Computed values

Crystal & Space group & System & Method & Remark & Result & measured \\
\hline
Ni6Se & R-3m & - & SevenNet-0 (machine-learned potential) & - & atomic volume 11.4 Å³/atom & - \\
TaW₇ & Immm & - & EAM (force field) & - & GH 144.0 GPa; VRH Young's modulus 371.2 GPa; ν (Hill average) 0.288; longitudinal acoustic velocity (polycrystalline average) 5.054 km/s; vt (polycrystal) 2.756 km/s; θD from elastic constants 362.7 K & - \\
HfZrTiSiS₈ & I4̄ & - & MACE-MPA-0+D3(BJ) (machine-learned potential) & - & atomic volume 18.7 Å³/atom & - \\
CoPt₇Ge₄ & Pm & (001) biaxial strain, ε = +3% & DFT-PBEsol & - & largest Pt–ligand distance in the first coordination shell 3.349 Å; out-of-plane strain normal to (001) -3.636 % & - \\
C₄₆H₅₄Si₂ & P1̄ & - & mBEEF & doubtful & hole effective mass mh* harmonically averaged over directions 2.440 mₑ & - \\
Cs3Ag3As2 & R-3m & - & DFT (r2SCAN) & - & CBM effective mass 0.42 mₑ & - \\
C₆H₄Br₂O₂Te & Pc & at the lattice parameters of C₆H₄Br₂O₂Se & r2SCAN+D3(BJ) & - & calculated band gap 2.35 eV & - \\
Sr₃PbO₄ & Pm3̄m & - & DFT-PBEsol & - & D_calc 6.524 g/cm³; avg. NN distance rNN 2.571 Å; a 5.142 Å; average distance from the Pb site to its 6 nearest neighbors 2.571 Å & - \\
Hg2Ge2PAs3 & C2 & - & SevenNet-l3i5 (machine-learned potential) & - & atomic volume 25.8 Å³/atom & - \\
ScNi₂ & Fd3̄m & - & optPBE-vdW & - & density of states N(E) averaged over approximately EF ± 0.2 eV 0.749 states/eV per atom; GH 58.03 GPa; VRH Young's modulus 152.8 GPa; second-order elastic constant C11 194.1 GPa; second-order elastic constant C12 111.1 GPa; second-order elastic constant C44 72.63 GPa & - \\
MgIn₂Se₄ & I422 & at 4 GPa & TM & - & median energy of optical transitions 3.950 eV & - \\
PdCoNi2B4 & Pm & - & PET-OMat-S (machine-learned potential) & - & atomic volume 8.6 Å³/atom & - \\
Cs2AuBi & Cmcm & +3% biaxial strain in the (100) plane & DFT (r2SCAN) & - & calculated lowest direct bandgap 0.950 eV & - \\
H2TeNF5 & P21 & at 1.5 GPa & QSGW & - & calculated band gap 7.43 eV & - \\
SnReS4 & P3m1 & - & optB88-vdW & - & atomic volume 20.8 Å³/atom & - \\
MnTe & I4/m & - & DFT-PBEsol & doubtful: the cell is unstable against strain in DFT & second-order elastic constant C11 43.62 GPa; second-order elastic constant C12 73.79 GPa; second-order elastic constant C13 39.07 GPa; second-order elastic constant C33 119.1 GPa; second-order elastic constant C44 39.37 GPa & - \\
ordered Ta₀.₅Nb₀.₅Ru₂ & P3̄m1 & - & hybrid DFT (HSE06) & - & density of states N(E) averaged over approximately EF ± 0.4 eV 0.755 states/eV per atom & - \\
Pd₃Mn₇ & C2/m & - & DFT-PBEsol & doubtful & net magnetization 0.49 μ_B/atom & - \\
P₄SeO₇ & P1̄ & - & r2SCAN+D3(BJ) & - & atomic volume 15.4 Å³/atom & - \\
NaTbTe₂ & R3̄m & - & DFT-PBEsol & - & formation energy from the elements -1.29 eV/atom & - \\
TiAlN₂ & Pmma & - & DFT-PBEsol & - & density of states N(E) averaged over approximately EF ± 0.4 eV 0.429 states/eV per atom; relative energy E_rel (reference: P3m1 ordering) -76.30 meV per atom & - \\
wurtzite CdO & P6₃mc & -2% axial strain in the [112̄0] direction & hybrid DFT (HSE06) & - & calculated band gap 1.09 eV & unstrained CdO (Fm-3m): optical gap 2.3 eV \\
Nb₄B₂SnSe & P6̄m2 & - & DFT-PBEsol & - & formation energy from the elements -0.66 eV/atom & - \\
ordered GeS₀.₅Se₀.₅ & Pmn2₁ & (010) biaxial strain, ε = +1.6% & MS2 & - & hole effective mass mh* harmonically averaged over directions 2.558 mₑ & - \\
Ti₅WMn₄ & P4/mmm & - & MACE-MPA-0 (machine-learned potential) & - & atomic volume 13.8 Å³/atom & - \\
Ni₆CuAgAl₄ & I4/mmm & - & DFT-PBEsol & - & B0 173 GPa & - \\
NbP2 & C2/m & +1% biaxial strain in the (001) plane & PET-MAD-S 1.6+D3(BJ) (machine-learned potential) & - & atomic volume 16.0 Å³/atom & - \\
W4CoP & P4/mcc & - & DFT (r2SCAN) & - & density of states N(E) averaged over approximately EF ± 0.4 eV 0.434 states/eV per atom & - \\
Sc₂H₂ClBr₃ & P3m1 & - & HSE06+D3 & - & calculated lowest direct bandgap 3.850 eV; hole effective mass mh* harmonically averaged over directions 1.552 mₑ & - \\
Ni2In-type SrF₂ & - & at 12 GPa & AM05 & - & strong-absorption onset (α = 10 μm⁻¹) 7.804 eV; reflectivity at 589 nm 6.086 %; refractive index at 589 nm 1.655; extinction coefficient at 589 nm 0.000; refractive index at 193 nm 1.827; extinction coefficient at 193 nm 0.000 & SrF2 (Fm-3m) at ambient pressure: refractive index 1.5 (at 200 nm) \\
SnPbC₂ & P3m1 & - & rev-vdW-DF2 & - & atomic volume 18.2 Å³/atom & - \\
As₃N₅ & C2/c & at 20 GPa & HSE12 & - & calculated band gap 3.24 eV & - \\